Calculated properties

crystal; symmetry; case; theory; calculated band-gap energy [eV]; experiment
Ta-Nb-Pt-Pd compound TaNbPt2Pd8; C2/m; -; HSEsol+SOC; 0.00; -
Ag2PbSnS2Se2; C2; -; HSE06; 1.86; -
indium scandium aluminum nitride InScAl3N5; R3m; under uniaxial strain of -1.2% in the [0001] direction; r²SCAN+D3(BJ)+SOC; 2.09; -
BiScS3; P21/m; -; HSE06; 2.30; -
zirconium gallium silicide Zr4GaSi; I422; -; HISS; 0.00; -
Li2BrClF8; P-4; -; HSE06; 5.14; -
HfSnSSe3; P3m1; at a pressure of 1.5 GPa; TM; 0.62; -
barium calcium antimonide Ba2CaSb2; P-3m1; -; PBEsol; 0.19; -
strontium lead fluoride SrPbF6; P312; -; HSE06; 5.87; -
ScGe2SbSeS4; Cm; -; HSE06; 1.14; -
Sc-Ni-Cu compound Sc3NiCu2; P4/mmm; -; HSE06; 0.00; -
Mo2TaSi3; Amm2; -; HSE06; 0.00; -
Sr-La-Hg compound SrLa2Hg3; P4/mmm; sheared by +4.5% between the [100] and [001] axes; vdW-DF2; 0.00; -
strontium copper gallium nitride SrCuGaN; P4/nmm; -; HSE06; 0.00; -
SiTe2; Ibam; -0.75% biaxial strain parallel to (001); r²SCANh; 0.84; -
HfTi4NbN6; P4/mmm; -; HISS; 0.00; -
Ba3B2Sn3O12; P-62m; -; TASK; 4.20; -
Ru-Al compound Ru7Al2; P-3m1; lattice fixed to that of Fe7Al2; HSE06; 0.00; -
ordered InSe0.75S0.25; R3m; under uniaxial strain of +0.5% in the [11-20] direction; r²SCAN+D3(BJ)-ATM; 0.89; -
strontium aluminum oxide Sr3Al2O6; I4/mmm; +0.8% biaxial strain parallel to (001); HSE06; 3.61; unstrained Sr3Al2O6 (Pa-3): band gap = 6.3 eV
titanium carbide Ti6C; Cmmm; -; HSE12; 0.00; -
Al5PN2Sb2; Imm2; -; r2SCAN; 0.00; -
Zr2SbS; R3m; lattice fixed to that of Ti2SbS; HSE12s+SOC; 0.00; -
beryllium hydride BeH2; I-42d; under uniaxial strain of -2.4% in the [100] direction; RS-DDH; 6.87; -